When the reaction Ru(cyclo[CCHCHCHCH])(Cp)* → Ru(Cp)* + cyclo[CCHCHCHCH]* on Ru(0001) is calculated with harmonic transition-state theory on rev-vdW-DF2 (remark: this method missed its lab check on barriers; an adsorbate's ring lies on the surface, and has nearly left its metal), the log10(k_1/s⁻¹), forward step, T = 200 °C is 4.9, the log10(k_1/s⁻¹), forward step, T = 300 °C is 6.3 and the log10(k_1/s⁻¹), forward step, T = 400 °C is 7.4.
We ran CCSD(T)//ωB97X-D3(BJ) on the insertion reaction VOCl3 + SiF2 → VO(SiClF2)Cl2 in the gas phase (remark: the same calculation in ωB97M-V missed its lab check on transition metals' reaction enthalpies; a species has a lower, rearranged form) and found that its ΔH_r(T = 298 K) is -119.9 kJ/mol.
When Gd on the Ga site (GdGa) in ZnInGaO4 (R3m, No. 160) (ordered structural model, uncharged defects at 1 × 10²⁶ m⁻³, orientation-averaged) is calculated with r2SCAN + T-matrix and Boltzmann transport (remark: this method missed its lab check; the real, disordered material conducts heat much less well), the κ_L (300 K, defect mass perturbation only) is 21.8 W m-1 K-1 and the lattice thermal conductivity κ_L at 300 K including only the force-constant perturbation of the defect is 21.5 W m-1 K-1.
When an In atom (bonded to 5 O; 3.64 Å from the defect) at an O vacancy (charge +2; the missing O was bonded to 4 In; nearest metals In at 2.4 Å, In at 2.4 Å, In at 2.6 Å, In at 2.7 Å and In at 3.6 Å) in amorphous In-Zn oxide (In:Zn = 5:1) is calculated with r²SCAN (remark: such values missed their lab check, which had only other elements; a learned potential made the glass), the indium-115 quadrupolar coupling C_Q is -325 MHz and the η (EFG) is 0.16.